DFT results

compound; space group; case; functional; remark; result
zinc-blende InP; F-43m; Fe on In's site, with the pure elements as reservoirs; r²SCAN+rVV10 with HSE06 band edges; not checked against measurements; "formation energy with the Fermi level at midgap 1.38 eV; defect charge state q (EF at midgap) 0.00 e"
trigonal Te; P3121; interstitial Si, with the pure elements as reservoirs; rev-vdW-DF2 with HSE06 band edges; "an unsure finite-size correction; a lower state may be missing; not checked against measurements"; "formation energy with the Fermi level at midgap 1.66 eV; defect charge state q (EF at midgap) 2 e"
CuAu-ordered GaAlAs2; P-4m2; Ru on Al's site, an ordered alloy, with the pure elements as reservoirs; rev-vdW-DF2 with HSE06 band edges; not checked against measurements; "formation energy with the Fermi level at midgap 2.73 eV; defect charge state q (EF at midgap) 1 e"
silicon; -; Be substitutional (Be_Si), μi = μi(pure element) for every species; HSE06; not checked against measurements; "formation energy with the Fermi level at midgap 2.00 eV; defect charge state q (EF at midgap) -2 e; E_f(q = 0, EF = E_VBM) 2.35 eV; E_f(q = -1, EF = E_VBM) 2.60 eV; E_f(q = -2, EF = E_VBM) 3.14 eV"
Al3N4Y; Cm; As on the N site (As_N), ordered-alloy cell, site 2a, Al coordination number 4, mean distance to these Al atoms 2.02 Å, with elemental reference states as the atomic chemical potentials; rev-vdW-DF2 with HSE06 band edges; "a lower state may be missing; not checked against measurements"; "formation energy with the Fermi level at midgap 1.86 eV; defect charge state q (EF at midgap) 0.00 e"
2H-WSe2; P63/mmc; B on Se's site, with the pure elements as reservoirs; r²SCAN+rVV10 with HSE06 band edges; not checked against measurements; "formation energy with the Fermi level at midgap 3.07 eV; defect charge state q (EF at midgap) -1 e"
ordered In0.75Al0.25As; P-43m; Fe on the In site (Fe_In), ordered alloy, elemental reference states for all atomic chemical potentials; r²SCAN+rVV10 with HSE06 band edges; not checked against measurements; "formation energy with the Fermi level at midgap 1.52 eV; defect charge state q (EF at midgap) 0.00 e"
α-germanium telluride; R3m; F interstitial (F_i), μi = μi(pure element) for every species; r²SCAN+rVV10 with HSE06 band edges; "a lower state may be missing; not checked against measurements"; "formation energy with the Fermi level at midgap -2.17 eV; defect charge state q (EF at midgap) -1 e"
ordered In0.125Al0.875N; Cm; O on the N site (O_N), ordered alloy, site 4b, coordination 3 Al + 1 In, mean host bond length 1.92 Å, pure-element chemical potentials; r²SCAN with HSE06 band edges; not checked against measurements; "formation energy with the Fermi level at midgap -2.75 eV; defect charge state q (EF at midgap) 1 e"
h-boron nitride; P63/mmc; Ti on the B site (Ti_B), μi = μi(pure element) for every species; r²SCAN+rVV10 with HSE06 band edges; "not converged with the cell's size; not checked against measurements"; "formation energy with the Fermi level at midgap 2.99 eV; defect charge state q (EF at midgap) 1 e"
monoclinic zirconia; P21/c; Mo interstitial (Mo_i), μi = μi(pure element) for every species; HSE06; "a lower state may be missing; a hybrid suits this metal reservoir poorly; not checked against measurements"; "formation energy with the Fermi level at midgap 2.63 eV; defect charge state q (EF at midgap) 3 e; E_f(q = +5, EF = E_VBM) -8.88 eV; E_f(q = +4, EF = E_VBM) -7.16 eV; E_f(q = +3, EF = E_VBM) -5.27 eV; E_f(q = +2, EF = E_VBM) -2.43 eV"
zircon (ZrSiO4); -; Ti on the Zr site (Ti_Zr), μi = μi(pure element) for every species; rev-vdW-DF2 with HSE06 band edges; not checked against measurements; "formation energy with the Fermi level at midgap 2.31 eV; defect charge state q (EF at midgap) 0.00 e"
ferroelectric lithium niobate; -; As on the Nb site (As_Nb), μi = μi(pure element) for every species; rev-vdW-DF2 with HSE06 band edges; not checked against measurements; "formation energy with the Fermi level at midgap 6.06 eV; defect charge state q (EF at midgap) 0.00 e"
alpha-aluminum fluoride; -; W interstitial (W_i), μi = μi(pure element) for every species; r²SCAN with HSE06 band edges; "a lower state may be missing; an unsure finite-size correction; not checked against measurements"; "formation energy with the Fermi level at midgap 7.44 eV; defect charge state q (EF at midgap) 2 e"
HfO2; Pca21; interstitial W, with the pure elements as reservoirs; rev-vdW-DF2 with HSE06 band edges; "a lower state may be missing; not checked against measurements"; "formation energy with the Fermi level at midgap 6.42 eV; defect charge state q (EF at midgap) 2 e"
ordered Hf0.5Zr0.5O2; Cmmm; Zn on the Hf site (Zn_Hf), μi = μi(pure element) for every species; HSE06; "a hybrid suits this metal reservoir poorly; not checked against measurements"; "formation energy with the Fermi level at midgap 7.27 eV; defect charge state q (EF at midgap) -2 e; E_f(q = -2, EF = E_VBM) 12.58 eV"
zinc-blende ZnSe; F-43m; H on Se's site, with the pure elements as reservoirs; HSE06; not checked against measurements; "formation energy with the Fermi level at midgap 2.91 eV; defect charge state q (EF at midgap) 1 e; E_f(q = +1, EF = E_VBM) 1.70 eV; E_f(q = -1, EF = E_VBM) 5.78 eV"
In4AsP3; P-43m; interstitial Zn, an ordered alloy, with the pure elements as reservoirs; HSE06; "a lower state may be missing; not checked against measurements"; "formation energy with the Fermi level at midgap 1.07 eV; defect charge state q (EF at midgap) 2 e; E_f(q = +2, EF = E_VBM) -0.07 eV"
alpha-Si3N4; P31c; interstitial H, with the pure elements as reservoirs; HSE06; "a lower state may be missing; not checked against measurements"; "formation energy with the Fermi level at midgap 1.12 eV; defect charge state q (EF at midgap) 1 e; E_f(q = +1, EF = E_VBM) -1.94 eV; E_f(q = -1, EF = E_VBM) 5.43 eV"
ordered inverse spinel zinc orthostannate; P4122; Hf on the Zn site (Hf_Zn), 4a site, 6-fold coordinated by O, average neighbour distance 2.13 Å, with elemental reservoirs; r²SCAN with HSE06 band edges; not checked against measurements; "formation energy with the Fermi level at midgap -6.48 eV; defect charge state q (EF at midgap) 2 e"
zinc-blende InAs; F-43m; Cu on In's site, with the pure elements as reservoirs; r²SCAN+rVV10 with HSE06 band edges; not checked against measurements; "formation energy with the Fermi level at midgap 2.07 eV; defect charge state q (EF at midgap) -1 e"
magnesium aluminate spinel; -; Ba on the Mg site (Ba_Mg), μi = μi(pure element) for every species; HSE06; not checked against measurements; "formation energy with the Fermi level at midgap 4.04 eV; defect charge state q (EF at midgap) 0.00 e; E_f(q = +2, EF = E_VBM) 2.48 eV; E_f(q = +1, EF = E_VBM) 3.25 eV; E_f(q = 0, EF = E_VBM) 4.04 eV"
zinc telluride; -; Li on the Zn site (Li_Zn), μi = μi(pure element) for every species; HSE06; not checked against measurements; "formation energy with the Fermi level at midgap -0.69 eV; defect charge state q (EF at midgap) -1 e; E_f(q = -1, EF = E_VBM) 0.47 eV"
2H-molybdenum disulfide; -; B on the Mo site (B_Mo), μi = μi(pure element) for every species; r²SCAN+rVV10 with HSE06 band edges; not checked against measurements; "formation energy with the Fermi level at midgap 5.06 eV; defect charge state q (EF at midgap) -1 e"
rhombohedral barium titanate; -; H on the O site (H_O), μi = μi(pure element) for every species; r²SCAN with HSE06 band edges; not checked against measurements; "formation energy with the Fermi level at midgap 2.96 eV; defect charge state q (EF at midgap) 1 e"
wurtzite cadmium sulfide; -; Ti on the Cd site (Ti_Cd), μi = μi(pure element) for every species; HSE06; "a hybrid suits this metal reservoir poorly; not checked against measurements"; "formation energy with the Fermi level at midgap -1.71 eV; defect charge state q (EF at midgap) 1 e; E_f(q = +2, EF = E_VBM) -3.62 eV; E_f(q = +1, EF = E_VBM) -2.83 eV; E_f(q = 0, EF = E_VBM) -0.91 eV"
B20 ruthenium monosilicide; -; C interstitial (C_i), μi = μi(pure element) for every species; r²SCAN with HSE06 band edges; "an unsure finite-size correction; a lower state may be missing; not checked against measurements"; "formation energy with the Fermi level at midgap 4.20 eV; defect charge state q (EF at midgap) 0.00 e"
Al7BN8; Cm; Mo on the Al site (Mo_Al), chemically ordered alloy, 4b position with a first shell of 4 N at a mean radius of 1.90 Å, each μ fixed at its elemental-phase value; rev-vdW-DF2 with HSE06 band edges; not checked against measurements; "formation energy with the Fermi level at midgap 4.52 eV; defect charge state q (EF at midgap) 1 e"
3C-SiC; F-43m; Ru on Si's site, with the pure elements as reservoirs; r²SCAN with HSE06 band edges; not checked against measurements; "formation energy with the Fermi level at midgap 3.99 eV; defect charge state q (EF at midgap) 0.00 e"
α-As2Te3; C2/m; Ga on As's site, on the 4i site with 6 Te neighbours at a mean 2.88 Å, with the pure elements as reservoirs; r²SCAN+rVV10 with HSE06 band edges; not checked against measurements; "formation energy with the Fermi level at midgap -0.42 eV; defect charge state q (EF at midgap) 0.00 e"
wurtzite AlN; P63mc; interstitial Na, with the pure elements as reservoirs; rev-vdW-DF2 with HSE06 band edges; "a lower state may be missing; not checked against measurements"; "formation energy with the Fermi level at midgap 4.82 eV; defect charge state q (EF at midgap) 1 e"
anatase titanium dioxide; -; Mn on the Ti site (Mn_Ti), μi = μi(pure element) for every species; HSE06; "a hybrid suits this metal reservoir poorly; not checked against measurements"; "formation energy with the Fermi level at midgap 4.66 eV; defect charge state q (EF at midgap) 0.00 e; E_f(q = +3, EF = E_VBM) 3.02 eV; E_f(q = +2, EF = E_VBM) 3.44 eV; E_f(q = +1, EF = E_VBM) 3.93 eV; E_f(q = 0, EF = E_VBM) 4.66 eV"